* monoclinic CaNb2S6 (space group C2/m, #12), uniaxially strained by -2% along [100]: PET-OMat-S (machine-learned potential) energy relative to the unstrained structure 1.583 meV/atom, uniaxial normal stress (compression negative) -0.939 GPa
* orthorhombic SnGeCSi5 (space group P222, #16), uniaxially strained by +3% along [001]: PET-MAD-S 1.6 (machine-learned potential) energy relative to the unstrained structure 5.254 meV/atom, uniaxial normal stress (compression negative) 3.104 GPa
* tetragonal ordered Zr0.8Ti0.2Mg (space group P4/mmm, #123), biaxially strained by +1% in the (001) plane: PET-OMAD-S (machine-learned potential) energy relative to the unstrained structure 0.424 meV/atom, average in-plane stress (σ_xx + σ_yy)/2 (tensile > 0) 0.347 GPa
* Th3P4-type La3Te4, uniaxially strained by -2% along [110]: MACE-MPA-0 (machine-learned potential) energy relative to the unstrained structure 2.053 meV/atom, uniaxial normal stress (compression negative) -1.038 GPa
* Ruddlesden–Popper Li2SrNb2O7 (space group I4/mmm, #139), biaxially strained by +1% in the (001) plane: PBEsol energy relative to the unstrained structure 2.359 meV/atom, average in-plane stress (σ_xx + σ_yy)/2 (tensile > 0) 3.321 GPa
* trigonal MgTiF6 (space group P-31c, #163), uniaxially strained by -3% along [0001]: PBEsol energy relative to the unstrained structure 3.363 meV/atom, uniaxial normal stress (compression negative) -2.818 GPa
* In6GaN7 (space group R3), +1.2% uniaxial strain along [1-100]: PET-OMat-S (machine-learned potential) energy relative to the unstrained structure 1.093 meV/atom, uniaxial normal stress (compression negative) 1.924 GPa
* rhombohedral SnSc6Te10 (space group R-3m, #166), biaxially strained by +3% in the (0001) plane, cell otherwise fixed: rVV10 (remark: doubtful: two programs disagree under rVV10) energy relative to the unstrained structure 14.68 meV/atom
* Al, +3.38% [001]/[110] shear strain: PET-OMat-S (machine-learned potential) energy relative to the unstrained structure 1.805 meV/atom, shearing stress 1.022 GPa
* tetragonal Hf2Ti2IrCu (space group P4/mmm, #123), biaxially strained by -3.6% in the (001) plane, cell otherwise fixed: PET-OMat-S (machine-learned potential) energy relative to the unstrained structure 46.17 meV/atom, average in-plane stress (σ_xx + σ_yy)/2 (tensile > 0) -13.07 GPa
* trigonal BaCd2P2 (space group P-3m1, #164), biaxially strained by -3% in the (11-20) plane: PET-OMAD-S (machine-learned potential) energy relative to the unstrained structure 16.07 meV/atom, average in-plane stress (σ_xx + σ_yy)/2 (tensile > 0) -3.697 GPa
* triclinic Cd2Hg4Se3S3 (space group P1, #1), biaxially strained by +2% in the (010) plane, cell otherwise fixed: PBEsol energy relative to the unstrained structure 7.559 meV/atom, average in-plane stress (σ_xx + σ_yy)/2 (tensile > 0) 2.283 GPa
* alpha-N (space group Pa-3), +1.5% shear strain between [001] and [110]: rev-vdW-DF2 energy relative to the unstrained structure 0.054 meV/atom, shearing stress 0.004 GPa
* SnGe2Si2 (space group Imm2), +3% uniaxial strain along [100]: GFN1-xTB (tight binding) energy relative to the unstrained structure 5.418 meV/atom, uniaxial normal stress (compression negative) 2.213 GPa
* AgInGa5 (space group P4/mmm), -2.4% biaxial strain in the (110) plane: PET-OMat-S (machine-learned potential) (remark: doubtful: it relaxed to a cell whose proportions differ from the given one's by over 8%) energy relative to the unstrained structure 2.978 meV/atom, average in-plane stress (σ_xx + σ_yy)/2 (tensile > 0) -0.756 GPa
* GaSb, biaxially strained by -2.4% in the (001) plane: r2SCAN energy relative to the unstrained structure 10.34 meV/atom, average in-plane stress (σ_xx + σ_yy)/2 (tensile > 0) -2.413 GPa